Calculated properties

[r2SCAN] CdO16W4Zn3 [P2], +1% isotropic strain within the (100) plane: lowest Γ-point phonon frequency excluding acoustic modes (imaginary reported as negative) = 65.71 cm⁻¹, orientationally averaged electronic relative permittivity ε_r,∞ = 4.768, polarization-averaged long-wavelength refractive index = 2.184